First-principles data

We ran r²SCAN+rVV10 on an unsupported (112) nanosheet comprising 8 cationic layers of t-Hf₀.₅Zr₀.₅O₂ (P42/nmc) (indexed on a 3.6 × 3.6 × 5.2 Å cell, Hf and Zr in alternate planes, with 3 × (O added as a peroxide) on each face per 37 Å² cell) (remark: not checked against measurements; it may have no barrier to the lower form; only metastable) and found that its d_7,8 (cation layers numbered from the higher-E_vac surface) is 1.755 Å.